DFT results

Calculations on K3NiPt5 (P-3m1, no. 164) with r2SCAN meta-GGA yield a net moment of 0.00 μB per atom.